Calculated properties

r2SCAN+rVV10 run on HNMe2 adsorbed on bare β-Si3N4(10-10), coverage 0.76 per nm², intact (remark: not checked against measurements; a bond of the surface opens) finished: E_slab+ads − E_slab − E_ads,free = -2.81 eV
RPBE//r2SCAN+rVV10 run on Ge(110) terminated with one H per outermost Ge atom, etch step (*Ge)(*GeH)2GeI + I2(g) → (*Ge)(*GeH)GeI2 + *GeHI (I2 breaking the Ge-Ge chain bond), 1.36 nm² cell (remark: not checked against measurements; a ligand bridges two atoms, which the equation doesn't show; other bonds change too) finished: ΔE from the separated reactants to the product = 1.32 eV
TASK on r2SCAN geometries run on InAlP2 (space group P-4m2) in which Be replaces 6.25% of the Al atoms (6.8×10²⁰ cm⁻³), ordered alloy, periodic array of neutral dopants, at the undoped r2SCAN lattice, no spin-orbit coupling (remark: not checked against measurements) finished: free-hole count per dopant = 1
HISS run on β-gallium sesquioxide in C2/m, #12, substitutional Re impurity at the Ga site (Re_Ga), on the Ga site with 6 O neighbours at a mean 2.00 Å, net spin 1 μB at charge +3 and 2 μB at charge +2 (remark: the carrier changes its orbital on the way; from an extrapolated curve; such barriers missed their lab check, and real ones can be far lower) finished: classical barrier to electron trapping by the defect in charge state +3, from configuration-coordinate curves = 1.84 eV
LAK on r2SCAN geometries run on In-Zn-O in the amorphous phase (In:Zn at. ratio 2:1), O atom (bonded to 3 In and 1 Zn; to 4 In without the defect; 3.03 Å from the defect) at an O vacancy (charge +2; the missing O was bonded to 4 In; nearest metals In at 2.4 Å, In at 2.4 Å, In at 2.7 Å, In at 2.9 Å and Zn at 3.6 Å) (remark: such values missed their lab check; a learned potential made the glass) finished: ¹⁷O QCC (C_Q) = -2.44 MHz
r2SCAN-D4/SMD//B3LYP-D4 run on Si–N bond cleavage by aqueous NH2O⁻ in the silicon nitride cluster model Si(NH2)3-N(SiH3)2, 3 further explicit waters, etchant at 1 mol/L, associative path (remark: this method missed its lab check; no saddle was found, so a constrained structure stands in for it) finished: ΔG‡(TS1) vs. separated reactants (Si–O formation, 25 °C) = 39.9 kJ mol⁻¹
DFT (LDA) run on Ba-doped tetragonal (P42/nmc) HfO2 with Ba on 6.25% of cation sites and compensating vacancies on 3.12% of O sites, clamped to the polar phase's (111) plane at 0% biaxial strain, in its own lowest orientation, one quasi-random Hf30Ba2O62 cell (remark: not checked against measurements; the tetragonal cell is distorted, and is tetragonal only on average) finished: short lattice constant of the pseudocubic cell = 5.040 Å, bpc (apc ≤ bpc ≤ cpc) = 5.106 Å, maximum pseudocubic lattice parameter = 5.126 Å
PBEsol on r2SCAN+rVV10 geometries run on free-standing (-111) slab of monoclinic (P21/c) Hf0.5Zr0.5O2 with 6 cation layers, Hf and Zr in alternate planes, bare, doped with 1 Ca for Hf and 1 O vacancy per 44 Å² cell, dopants in the second cation layer (remark: the same calculation in r2SCAN+rVV10 missed its lab check; includes a move of the O vacancy to the surface) finished: Ca segregation energy from the middle of the slab, negative values favourable = -0.901 eV per Ca
DFT-r2SCAN run on hafnium(IV) carbide in Fm-3m, #225, interstitial Pt (Pt_i) (remark: not checked against measurements; it pushes an atom of C off its site) finished: solution energy of Pt relative to bulk Pt = 7.04 eV
DFT-r2SCAN run on molybdenum in Im-3m, #229, pair of substitutional tungsten (replacing molybdenum) and interstitial nitrogen atoms, 108-site supercell, 4.85 Å apart, sharing 1 host neighbour, N beside 6 Mo (remark: not checked against measurements) finished: pair binding energy (positive when binding is favorable) = 0.015 eV
harmonic transition-state theory on RPBE//rev-vdW-DF2 run on reaction Rh(EtCp)(CO)2* + O* → Rh(cyclo[C(CHCH3)CHCHCHCH])(CO)2* + OH* on Rh(111) precovered with 7.6 O per nm², 1.57 nm² cell (remark: the layer rearranges into a higher form than its reference, and a lower one may exist; the layer has a lower arrangement that the search missed; the search may have missed a lower arrangement of the layer; may be too fast, as any rise to the separated fragments isn't counted) finished: 200 °C forward rate constant per site at unit coverages, log10(k/s⁻¹) = 2.7, 300 °C forward rate constant per site at unit coverages, log10(k/s⁻¹) = 4.4, 400 °C forward rate constant per site at unit coverages, log10(k/s⁻¹) = 5.6
ωB97M-V/SMD//B3LYP-D4 run on the aqueous cleavage of the Si-N bond of Si(NH2)3-NH2 (a cluster model of silicon nitride) by HF2⁻, no further explicit waters, etchant at 1 mol/L, associative path (remark: this method missed its lab check; with so few waters the barrier may be far off; ωB97M-V's Si-N barriers are far below those from measured etch rates) finished: gas-phase electronic contribution to the activation free energy at 25 °C = 10.2 kJ mol⁻¹, implicit solvation contribution to the free energy barrier at 25 °C = 10.3 kJ mol⁻¹, zero-point vibrational energy (ZPVE) contribution to the Gibbs energy of activation at 25 °C = 12.1 kJ mol⁻¹, thermal enthalpy contribution to the Gibbs free energy of activation at 25 °C = 1.7 kJ mol⁻¹, entropic component of the activation free energy (−TΔS, 25 °C) = 33.0 kJ mol⁻¹
optB86b-vdW on r2SCAN geometries run on ZrSi2 in Cmcm, Al migration by the interstitial mechanism, axes c < a < b (remark: not checked against measurements) finished: activation energy for migration within the (010) plane = 1.46 eV, upper-bound activation energy for migration in three dimensions = 3.48 eV, solution energy at the highest saddle point, relative to bulk Al = 3.99 eV
DFT-r2SCAN run on GaAlAs2 (space group P-4m2) in which Si replaces 1.56% of the As atoms (3.4×10²⁰ cm⁻³), ordered alloy, periodic array of neutral dopants, at the undoped r2SCAN lattice, site symmetry mm2 (remark: not checked against measurements) finished: mean bond distance between the silicon atom and its first neighbours = 2.399 Å, d_min(Si–NN) = 2.379 Å, longest first-neighbour distance around the silicon atom = 2.419 Å, deviation of the silicon position from the ideal site = 0.00 Å, mean bond distance between the atom to be replaced and its first neighbours in the perfect host crystal = 2.457 Å
DFT-r2SCAN run on alpha-aluminum(III) oxide, substitutional Li impurity at the Al site (Li_Al), net spin 1 μB at charge +1 and 0 μB at charge 0 (remark: the spin is unsure; from an extrapolated curve; such barriers missed their lab check, and real ones can be far lower) finished: ΔEb for hole capture, q = 0 (classical, from potential energy curves along the configuration coordinate) = 0.12 eV, Marcus-theory energy barrier to hole capture, initial charge 0 = 0.17 eV
rev-vdW-DF2 run on H-transfer step from adsorbed CoH(PF3)3 to the Co(0001) surface, CoH(PF3)3* → Co(PF3)3* + H* finished: TS Co···H distance (bond cleavage) = 2.24 Å, magnitude of the TS imaginary frequency with the slab atoms held fixed = 32 cm^-1, net Bader charge of the adsorbate at the transition state = -0.62 e, ZPE(TS) − ZPE(reactant state) = -0.02 eV
DFT-HSE06 run on V_As–O complex near the interface of Al2O3 with As-terminated In0.5Ga0.5As(001), 1.1 Å into the In0.5Ga0.5As from interface 1, the upper As-terminated (001) face of In0.5Ga0.5As against Al2O3 (remark: one site in one model; includes a wider rearrangement of the stack; not checked against measurements) finished: Eb(O) at constant q = -1 (vs. free O atom, Eb > 0 means bound) = 7.42 eV, Eb vs. free O atom (EF = Ec of In0.5Ga0.5As, > 0 if bound) = 6.46 eV
LAK on r2SCAN geometries run on amorphous In-Ga-Zn oxide (In:Ga:Zn = 1:4:1), Ga atom (bonded to 4 O at 1.82 to 1.89 Å) (the lower in coupling of 2 such), defect-free, quenched sample 3 (remark: such values missed their lab check; a learned potential made the glass) finished: ⁷¹Ga quadrupolar coupling constant C_Q = -17.6 MHz
DFT-r2SCAN run on one additional C atom incorporated in an amorphous Ti35Si22N43 matrix, in one cell, at the highest saddle of the easiest endless path, with nearby atoms Si 1.77, Ti 1.94, Ti 1.98 Å away (remark: a learned potential made the glass) finished: C net atomic charge (Bader partitioning) = -1.86 e, C partial volume (approx.) = 13.1 Å³, C-induced change in total cell magnetization = -2.04 μ_B, max. displacement u_max of the host atoms (reached by Si) = 0.88 Å
LAK on r2SCAN+rVV10 geometries run on Hf-doped 2H-MoS2 (P63/mmc) with 4.17% of Mo sites substituted (7.7×10²⁰ cm⁻³), bulk layered crystal, periodic array of neutral dopants, at the undoped r2SCAN+rVV10 lattice, no spin-orbit coupling (remark: not checked against measurements; its carriers just fill a band of the ordered array, and might be free in a random alloy) finished: shift of the lowest VBM sublevel (doped − undoped) = -0.679 eV, lowest-sublevel spectral weight of the split valence band edge Ev = 10 %, shift caused by doping in the second lowest of the levels split from the top of the valence band = 0.125 eV, VBM spectral weight (second split component from the bottom) = 87 %
r2SCAN+rVV10 run on a-WO3, reaction W-O + HBr → W-Br + H-O of one molecule with one W-O bond, at one 1.7 Å bond picked for a low transition state, with the attacked W bonded to 5 O, and the leaving O to 1 W, with the molecule beside it, before it reacts (remark: a learned potential made the glass; its cells are open ones, with large voids) finished: d(W–O) between the attacked and leaving atoms = 1.70 Å, distance between the attacked W and the Br of the molecule = 3.19 Å, distance between the Br of the molecule and the transferred H = 1.43 Å, O···H distance (leaving atom to transferred atom) = 3.22 Å
DFT-r2SCAN run on InAlP2 (P-4m2) with 1.56% of the P sites occupied by Se (3.4×10²⁰ cm⁻³), ordered alloy, periodic array of neutral dopants, at the undoped r2SCAN lattice, no spin-orbit coupling (remark: not checked against measurements) finished: doping-induced shift of the lowest level of the split conduction band edge = -0.088 eV, spectral weight of the lowest level formed by splitting of the conduction band edge Ec = 44 %, change in energy on doping of the second-lowest level arising from the conduction band edge splitting = 0.008 eV, unfolding weight of the second CBM sublevel in order of increasing energy = 50 %
transition-state theory with Eckart tunneling on PW6B95-D3(BJ)//ωB97X-D3(BJ) run on reaction of WO2Cl2 with SiHCl3 to form WO2(SiCl3)Cl and HCl in the gas phase (remark: not checked against measurements) finished: log10 of the high-pressure-limit rate constant (cm³ molecule⁻¹ s⁻¹) at 100 °C = -39.4, log10 of the high-pressure-limit rate constant (cm³ molecule⁻¹ s⁻¹) at 200 °C = -34.2, log10 of the high-pressure-limit rate constant (cm³ molecule⁻¹ s⁻¹) at 300 °C = -30.7, log10 of the high-pressure-limit rate constant (cm³ molecule⁻¹ s⁻¹) at 400 °C = -28.3
DFT-r2SCAN run on amorphous In-Ga-Zn-O (In:Ga:Zn = 2:3:1), O atom (bonded to 2 In and 1 Ga; 2.60 Å from the defect) at an O vacancy holding two H (charge +2; as one H on metal and a hydroxyl; the missing O was bonded to 2 In and 2 Ga; nearest metals Ga at 1.9 Å, Ga at 2.4 Å, In at 2.5 Å, In at 3.0 Å and In at 3.4 Å) (remark: such values missed their lab check; a learned potential made the glass) finished: ¹⁷O QCC (C_Q) = 6.23 MHz, quadrupolar asymmetry parameter ηQ = 0.21